DFT results

PBEsol predicts that TiTa6W [Pm-3] has a density of states within about 0.4 eV of the Fermi level of 1.032 states/eV per atom.
PBEsol predicts that Mg3Sc4Rh [P4/mmm] has a density of states within about 0.4 eV of the Fermi level of 0.948 states/eV per atom, a spin polarisation near the Fermi level of 2.39 % and a largest spin moment on one atom of 0.085 μB.
HSE12s gives Nb2FeB2 [P4/mbm] a density of states within about 0.4 eV of the Fermi level of 0.224 states/eV per atom, a spin polarisation near the Fermi level of -3.09 % and a largest spin moment on one atom of 3.321 μB.
PBEsol predicts that an iron atom occupying a palladium lattice site in B2 PdIn (with 12.5% iron) has a density of states within about 0.4 eV of the Fermi level of 0.355 states/eV per atom, a spin polarisation near the Fermi level of -5.57 % and a largest spin moment on one atom of 2.096 μB.
HSE06 predicts that a neutral fluorine-site vacancy in ZnNbF6 [P312] (24-site supercell) (remark: doubtful: the run may have ended in a false, metastable or unconverged electronic or spin state) has a density of states within about 0.4 eV of the Fermi level of 0.362 states/eV per atom.
rMS-RPBEl gives a cadmium atom occupying an aluminum lattice site (site 1 of 3) in TiAl2 [Cmmm] (sublattice concentration 1/24) a density of states within about 0.4 eV of the Fermi level of 0.477 states/eV per atom.
HSE12s predicts that a gallium atom occupying a tin lattice site (next to 3 Ge and 1 Sn) in Sn5SiGe6 [P1] (sublattice concentration 1/10) has a density of states within about 0.4 eV of the Fermi level of 0.137 states/eV per atom.
r2SCAN predicts that a neutral nitrogen-site vacancy (site 2 of 2) in YHf5N6 [C2/m] (36-site supercell) has a density of states within about 0.4 eV of the Fermi level of 0.297 states/eV per atom.
LDA predicts that the neutral tin self-interstitial in Zr5AlSn3 [P63/mcm] (36-site supercell) has a density of states within about 0.4 eV of the Fermi level of 0.607 states/eV per atom.
HSE06 predicts that Ru substituting for Fe in TaFe4Rh [F-43m] (1 in 16) has a density of states within about 0.4 eV of the Fermi level of 0.519 states/eV per atom, a spin polarisation near the Fermi level of -36.90 %, a net spin moment of the cell of 41.51 μB and a largest spin moment on one atom of 2.935 μB.
LDA gives a neutral S vacancy (site 2 of 2) in Y8SiSe3S4 [R-3m] (32-atom cell) a density of states within about 0.4 eV of the Fermi level of 0.413 states/eV per atom.
optB88-vdW gives Pb substituting for Ge (4-fold site) in YPt2Ge2 [Cmme] (1 in 12) a density of states within about 0.4 eV of the Fermi level of 0.497 states/eV per atom.